AlTe (Fm-3m), on the lattice of InTe by MACE-MPA-0 (machine-learned potential) => bulk modulus 24 GPa
TiWNi₂Si₂ (P2₁/m, No. 11) by PET-OMat-S (machine-learned potential) => bulk modulus 206 GPa
RuCo₃Ag (R3m, No. 160) by PBEsol => volume 12.4 Å³ per atom
B2 CoSi, -1.5% biaxial strain in the (001) plane by LDA => net magnetic moment 0.17 μB per atom
SnSSe (P6₃mc, No. 186), +2% biaxial strain in the (0001) plane by PET-OMat-S+D3(BJ) (machine-learned potential) => lowest optical phonon at the zone centre (negative if imaginary) 26.08 cm⁻¹
Y2TaCo2 (Immm) by RPA@r2SCAN => formation energy -0.11 eV per atom
Fe₃PdPtNi₇ (Pmmm, No. 47) by v2-sregTM => calculated band gap 0.00 eV
Pt2Ge2TeSe (P21) by HSE06 => calculated band gap 0.52 eV
KRuBi2O6 (R3) by PBEsol => density of states within about 0.2 eV of the Fermi level 0.510 states/eV per atom, spin polarisation near the Fermi level -35.49 %, largest spin moment on one atom 0.855 μB
Ba₂LaBiO₆ (C2/m, No. 12) by G0W0+BSE (remark: doubtful) => binding energy of the lowest direct exciton 0.668 eV, refractive index at 589 nm with excitons 2.166
ScSeF (Pmmn, No. 59) by LDA (VWN) => calculated band gap 0.81 eV
Ru₂B₃ (P6₃/mmc, No. 194), +1% biaxial strain in the (11-20) plane by r2SCAN => density of states within about 0.2 eV of the Fermi level 0.198 states/eV per atom, energy relative to the unstrained cell 3.969 meV/atom, mean in-plane stress, positive in tension 6.853 GPa
Au₂Se (Pn-3m, No. 224) by PBEsol => density 9.433 g/cm³, lattice constant a 5.501 Å, mean distance from the Au site to its 2 nearest neighbours 2.382 Å
CoAuCuBi₃ (P-3m1, No. 164), -1.6% biaxial strain in the (11-20) plane by r2SCAN => strain normal to the (11-20) plane 1.869 %
Ca₂PdIr₃Ge₂P₂ (C2, No. 5) by r2SCAN => volume 17.1 Å³ per atom
Pd₄Ag₂ZnCd (P4/mmm, No. 123) by r2SCAN => density 10.78 g/cm³, mean distance to the nearest neighbour 2.722 Å, lattice constant a 4.259 Å, lattice constant c 6.960 Å, mean distance from the Cd site to its 12 nearest neighbours 2.799 Å